Crystal	Space group	Functional	Remark	Mixing energy relative to HfNbO₄ and ZrNbO₄ in the P4̄m2 structure [meV/atom]
HfZrNb2O8	I-42m	WC	doubtful: it includes the strain energy of another functional's geometry	-0.019